DFT results

[LDA] GeSb2S4 (space group R3m) (remark: doubtful: it includes the strain energy of another functional's geometry): relative energy E_rel (reference: I-4m2 structure) = -55.39 meV atom⁻¹
[MS-PBEl] Ir2PtNi (space group P4/mmm) (remark: doubtful: it includes the strain energy of another functional's geometry): relative energy E_rel (reference: I-4m2 structure) = 64.02 meV atom⁻¹